With PBE, we obtain for the (11-20) surface of InBP2 [P3m1] (7.3 Å film) a mean nearest-neighbour distance of 2.100 angstrom, a film thickness measured between the outermost atomic centers of 6.396 angstrom and a minimum atomic pair distance r$_{min}$ of 1.910 angstrom.
Calculations on the neutral v$_\text{Mg}$ defect in wurtzite MgO (36 atoms per supercell) with r2SCAN yield a net μ$_{spin}$ per cell of 2 μ_B and a largest atomic spin magnetic moment of 0.386 μ_B.